Calculated properties

| compound | symmetry | system | functional | result |
|---|---|---|---|---|
| Zn2Al3 | P-3m1 | (11-20) surface, 9.8 Å film | rMS-RPBEl | N(E) within ~0.2 eV of E<sub>F</sub> 0.391 states/eV per atom |
| HfZrAg | P4/nmm | - | r2SCAN+rVV10+SOC | N(E) within ~0.2 eV of E<sub>F</sub> 0.945 states/eV per atom |
| Ta2MoMn | P4/mmm | (110) surface, 4.4 Å film | DFT-PBEsol | N(E) within ~0.2 eV of E<sub>F</sub> 1.372 states/eV per atom; spin polarisation near the Fermi level -16.47 %; largest local magnetic moment (spin contribution) 1.244 μ_B |
| Pt<sub>3</sub>Pd<sub>2</sub>Cu | P-3m1 | (10-10) surface, 4.7 Å thin film | DFT-PBEsol | N(E) within ~0.2 eV of E<sub>F</sub> 1.546 states/eV per atom |